DFT results

3R-CuAlO2, Cr substituting for Al (CrAl), site fraction 1/16 by r2SCAN+rVV10 => net spin magnetic moment per cell 3 Bohr magnetons, maximum site-projected spin moment 2.553 Bohr magnetons
CoGeTe (Pbca), neutral missing Co atom (VCo), supercell of 24 atoms by DFT-LDA (remark: doubtful) => net spin magnetic moment per cell 0.005 Bohr magnetons, maximum site-projected spin moment 0.001 Bohr magnetons
LiNbO2 (P63/mmc), Co substituting for Nb, 12.5% Co by PBEsol+SOC (remark: doubtful: the moment doesn't fit the electron count, so bands are partly filled on this k-mesh) => net spin magnetic moment per cell 3.597 Bohr magnetons, maximum site-projected spin moment 2.234 Bohr magnetons, largest orbital moment magnitude on any atom 0.166 Bohr magnetons
ordered Cd0.75Hg0.25S (P1), Bi substituting for S (BiS) (site 8 of 8), site fraction 1/16 by r2SCAN+D3(BJ)-ATM (remark: doubtful) => net spin magnetic moment per cell 0.333 Bohr magnetons, maximum site-projected spin moment 0.083 Bohr magnetons